When decomposition of adsorbed CH3NC(CH3)(O)NCH3 to adsorbed CH3NC(CH3)O and adsorbed CH3N on the Ru(0001) surface is calculated with harmonic transition-state theory on RPBE//rev-vdW-DF2, the log10 of the forward rate constant in s⁻¹ (200 °C) is 10.8, the log10 of the forward rate constant in s⁻¹ (300 °C) is 11.3, the log10 of the forward rate constant in s⁻¹ (400 °C) is 11.6 and the log10 of the backward rate constant in s⁻¹ (300 °C, per site at unit coverages) is -7.0.
When gaseous RuCl2(CO) (name: carbonyldichlororuthenium) is calculated with ωB97M-V//ωB97X-D3(BJ) (remark: not checked against measurements; a ground state's spin is unsure), the adiabatic ionization energy is 9.28 eV.